Computed values

compound, space group, case, functional, "nearest-neighbour P–Ge distance, charge state +1 [angstrom]", off-center displacement of P (charge state +1) [angstrom], "nearest-neighbour P–Ge distance, charge state 0 [angstrom]", off-center displacement of P (charge state 0) [angstrom], "nearest-neighbour P–Ge distance, charge state -1 [angstrom]", off-center displacement of P (charge state -1) [angstrom]
cristobalite-like GeSe₂, I-42d, P_{Se}, DD-RSH-CAM, 2.28, 0.90, 2.33, 0.19, 2.24, 0.10